Simulation summary

Al₈SbAs₇ (space group F4̄3m, no. 216), magnesium substitutional on aluminum (Mg_Al), ordered alloy, 16e site, 3 As + 1 Sb neighbours at a mean 2.49 Å | DFT (r2SCAN) | shortest Mg–As bond length, q = 0 2.52 Å | magnitude of the Mg displacement from its lattice site for defect charge 0 0.14 Å
Al₄Sb₃As (space group P4̄3m, no. 215), magnesium interstitial (Mgᵢ), alloy with ordered site occupancies | r²SCAN+rVV10 (remark: the guest may have taken a host atom's site) | shortest Mg–As bond length, q = 0 2.51 Å